Calculated properties

1. the gas-phase dissociative electron attachment e⁻ + InMe2(SMe) → InMe2 + SMe⁻: ωB97M-V//ωB97X-D3(BJ) (remark: not checked against measurements) thermochemical onset at 0 K 1.34 eV